Simulation summary

* magnesium thioaluminate [R-3m, No. 166]: HSE06, without spin-orbit coupling computed bandgap of the photodiode absorber 2.98 eV
* TlMg2SbO6 [R3, No. 146], wavelength: 266, thickness: 1000, diameter: 30, bias: 2, gap: HSE06, bands: semilocal: HSE06, with r2SCAN's spin-orbit correction computed bandgap of the photodiode absorber 3.15 eV
* In2Al3BiSb4 [R3m, No. 160], wavelength: 940, thickness: 800, diameter: 10, bias: 2.8, gap: HSE06, bands: hse06: HSE06, with r2SCAN's spin-orbit correction computed bandgap of the photodiode absorber 0.73 eV
* RbMgAsO4 [P21/m]: HSE06, with r2SCAN's spin-orbit correction computed bandgap of the photodiode absorber 5.54 eV
* bismuth diselenide [C2/m, No. 12]: HSE06, with r2SCAN's spin-orbit correction computed bandgap of the photodiode absorber 0.77 eV
* Sr2LaAlGe2O9 [P3m1, No. 156], wavelength: 248, thickness: 2000, diameter: 50, bias: 3, gap: G0W0, bands: semilocal: G0W0@r2SCAN, with r2SCAN's spin-orbit correction computed bandgap of the photodiode absorber 4.46 eV
* LuYInSbO7 [Imma, No. 74], wavelength: 248, thickness: 2000, diameter: 50, bias: 3, gap: HSE06, bands: semilocal: HSE06, with r2SCAN's spin-orbit correction computed bandgap of the photodiode absorber 3.92 eV
* CaP4 [P21/c], wavelength: 630, thickness: 600, diameter: 10, bias: 0.5, gap: HSE06, bands: semilocal: HSE06, without spin-orbit coupling computed bandgap of the photodiode absorber 1.09 eV
* indium(II) sulfide [Pnnm, No. 58]: HSE06, with r2SCAN's spin-orbit correction computed bandgap of the photodiode absorber 2.53 eV
* Hg3ZnAs2Br2 [Pc], wavelength: 355, thickness: 2000, diameter: 80, bias: 5, gap: HSE06, bands: semilocal: HSE06, with r2SCAN's spin-orbit correction computed bandgap of the photodiode absorber 2.26 eV
* InB3O6 [R-3, No. 148], wavelength: 193, thickness: 1200, diameter: 40, bias: 3, gap: HSE06, bands: semilocal: HSE06, with r2SCAN's spin-orbit correction computed bandgap of the photodiode absorber 5.70 eV
* perovskite SrBiO3, wavelength: 580, thickness: 600, diameter: 10, bias: 0.5, gap: HSE06, bands: semilocal, shift: -0.07: HSE06, with r2SCAN's spin-orbit correction and a shift set by hand (remark: with an input set by hand) computed bandgap of the photodiode absorber 1.20 eV
* TlInAl2As4 [I-4, No. 82], wavelength: 630, thickness: 600, diameter: 10, bias: 0.5, gap: HSE06, bands: semilocal: HSE06, with r2SCAN's spin-orbit correction computed bandgap of the photodiode absorber 1.06 eV
* In7Sb3Te6 [F222, No. 22], wavelength: 850, thickness: 800, diameter: 10, bias: 2.8, gap: HSE06, bands: hse06: HSE06, with r2SCAN's spin-orbit correction computed bandgap of the photodiode absorber 0.62 eV
* monoclinic strontium monoaluminate: HSE06, with r2SCAN's spin-orbit correction computed bandgap of the photodiode absorber 5.95 eV
* monoclinic hafnium dioxide [P21/c, No. 14], wavelength: 213, thickness: 1200, diameter: 40, bias: 3, gap: HSE06, bands: hse06: HSE06, with r2SCAN's spin-orbit correction computed bandgap of the photodiode absorber 5.68 eV
* cuprous selenide [P21/c, No. 14], wavelength: 980, thickness: 1500, diameter: 20, bias: 2, gap: HSE06, bands: hse06: HSE06, with r2SCAN's spin-orbit correction computed bandgap of the photodiode absorber 0.72 eV
* HgZnSe2 [Pna21, No. 33], wavelength: 670, thickness: 2500, diameter: 30, bias: 5, gap: HSE06, bands: semilocal: HSE06, with r2SCAN's spin-orbit correction computed bandgap of the photodiode absorber 0.91 eV
* Li2Cd(CN2)2 [P-3m1, No. 164], wavelength: 277, thickness: 2000, diameter: 50, bias: 3, gap: HSE06, bands: semilocal: HSE06, with r2SCAN's spin-orbit correction computed bandgap of the photodiode absorber 4.24 eV
* SrLaGaSnO6 [Pc, No. 7], wavelength: 193, thickness: 2000, diameter: 50, bias: 3, gap: HSE06, bands: semilocal: HSE06, with r2SCAN's spin-orbit correction computed bandgap of the photodiode absorber 4.42 eV
* kesterite-type CuZn2InS4, wavelength: 405, thickness: 500, diameter: 20, bias: 1.2, gap: HSE06, bands: semilocal: HSE06, with r2SCAN's spin-orbit correction computed bandgap of the photodiode absorber 1.99 eV
* InSbS3 [Pnma, No. 62], wavelength: 355, thickness: 2000, diameter: 80, bias: 5, gap: HSE06, bands: semilocal: HSE06, with r2SCAN's spin-orbit correction computed bandgap of the photodiode absorber 2.10 eV
* HgGaAlGeAs4 [I-4], wavelength: 940, thickness: 600, diameter: 5, bias: 1.2, gap: HSE06, bands: hse06: HSE06, with r2SCAN's spin-orbit correction computed bandgap of the photodiode absorber 0.78 eV
* SrCd(CN2)2 [R-3m, No. 166], wavelength: 248, thickness: 2000, diameter: 50, bias: 3, gap: HSE06, bands: semilocal: HSE06, with r2SCAN's spin-orbit correction computed bandgap of the photodiode absorber 3.94 eV
* KZnAs [P-6m2, No. 187], wavelength: 630, thickness: 600, diameter: 10, bias: 0.5, gap: HSE06, bands: semilocal: HSE06, with r2SCAN's spin-orbit correction computed bandgap of the photodiode absorber 1.04 eV
* Al32O47 [C2], wavelength: 193, thickness: 2000, diameter: 50, bias: 3, gap: HSE06, bands: semilocal: HSE06, without spin-orbit coupling computed bandgap of the photodiode absorber 5.33 eV
* CaMgSnO4 [P21/c], wavelength: 193, thickness: 2000, diameter: 80, bias: 5, gap: HSE06, bands: semilocal: HSE06, with r2SCAN's spin-orbit correction computed bandgap of the photodiode absorber 4.51 eV
* SrNdGaGeO6 [P-1, No. 2], wavelength: 248, thickness: 2000, diameter: 50, bias: 3, gap: G0W0, bands: semilocal: G0W0@r2SCAN, without spin-orbit coupling (remark: 4f levels left out) computed bandgap of the photodiode absorber 4.86 eV
* In3AlP4 [I-42m, No. 121], wavelength: 470, thickness: 500, diameter: 20, bias: 1.2, gap: HSE06, bands: semilocal: HSE06, with r2SCAN's spin-orbit correction computed bandgap of the photodiode absorber 1.96 eV
* Y6MgC3S4 [R-3m], wavelength: 850, thickness: 600, diameter: 5, bias: 1.2, gap: HSE06, bands: hse06: HSE06, with r2SCAN's spin-orbit correction computed bandgap of the photodiode absorber 0.66 eV
* BiCdO3 [R3, No. 146], wavelength: 430, thickness: 400, diameter: 20, bias: 0.8, gap: HSE06, bands: semilocal: HSE06, with r2SCAN's spin-orbit correction computed bandgap of the photodiode absorber 1.75 eV
* magnesium gallium selenide [R-3m, No. 166], wavelength: 850, thickness: 1000, diameter: 20, bias: 1, gap: HSE06, bands: hse06: HSE06, with r2SCAN's spin-orbit correction computed bandgap of the photodiode absorber 1.13 eV